{"compound": "monoclinic O₅PW", "space_group": "C2/c, No. 15", "system": "F(O) center (site 2 of 3), 1 in 20", "method": "HSE06", "remark": "doubtful: the cells may differ in a second way, such as a distortion that only some of them made, so their differences needn't come from the stated change", "N(E) within ~0.4 eV of EF [states/eV per atom]": 0.222}
{"compound": "rhombohedral CHf₃N₄Zr₂", "space_group": "R3m, No. 160", "system": "v(Hf) (q = 0) center (site 3 of 3), 30-atom cell", "method": "r2SCAN", "N(E) within ~0.4 eV of EF [states/eV per atom]": 0.209}
{"compound": "cubic PdTi₂Zn", "space_group": "F4̄3m, No. 216", "method": "SOGGA", "N(E) within ~0.4 eV of EF [states/eV per atom]": 0.896, "DOS spin polarization near EF [%]": 70.07, "largest on-site spin moment [μ_B]": 1.014}
{"compound": "hexagonal Si₃Ti₅", "method": "WC", "N(E) within ~0.4 eV of EF [states/eV per atom]": 0.724}
{"compound": "tetragonal AlCoTi₂", "space_group": "I4/mmm, No. 139", "system": "Ti(Co) (q = 0) center, 32-atom cell", "method": "r2SCAN", "remark": "doubtful: the cells may be in different spin or electronic states, so their differences needn't come from the stated change", "N(E) within ~0.4 eV of EF [states/eV per atom]": 0.798, "DOS spin polarization near EF [%]": 10.77, "M_tot per cell [μ_B]": 7.534}
{"compound": "tetragonal InPt₉Ta₂", "space_group": "P4/mmm, No. 123", "method": "r2SCAN+SOC", "N(E) within ~0.4 eV of EF [states/eV per atom]": 0.567}
{"compound": "CoCuF6", "space_group": "R-3", "system": "Ni substituting for Co, 1 in 4", "method": "PBEsol", "remark": "doubtful", "N(E) within ~0.4 eV of EF [states/eV per atom]": 0.601, "DOS spin polarization near EF [%]": -32.63, "M_tot per cell [μ_B]": 5.832, "largest on-site spin moment [μ_B]": 2.541}
{"compound": "Ta2RhC", "space_group": "R-3m", "system": "V substituting for Ta, 1 in 14", "method": "r2SCAN+SOC", "N(E) within ~0.4 eV of EF [states/eV per atom]": 0.521}
{"compound": "hexagonal N₅Nb₃V₂", "space_group": "P6̄m2, No. 187", "system": "O(N) center (next to 3 Nb and 3 V), 1 in 20", "method": "r2SCAN", "N(E) within ~0.4 eV of EF [states/eV per atom]": 0.137}
{"compound": "VTaC2", "space_group": "P3", "system": "neutral V vacancy (6-fold site), 36-atom cell", "method": "r2SCAN+SOC", "N(E) within ~0.4 eV of EF [states/eV per atom]": 0.357}
{"compound": "tetragonal LaRu₃Ta₂", "space_group": "P4/mmm, No. 123", "system": "Ruᵢ (q = 0) center, 24-atom cell", "method": "r2SCAN+SOC", "N(E) within ~0.4 eV of EF [states/eV per atom]": 0.581}
{"compound": "tetragonal Au₄Ca₂Ga₃Mg", "space_group": "P4̄m2, No. 115", "system": "v(Au) (q = 0) center (site 3 of 3), 30-atom cell", "method": "PBEsol", "N(E) within ~0.4 eV of EF [states/eV per atom]": 0.446}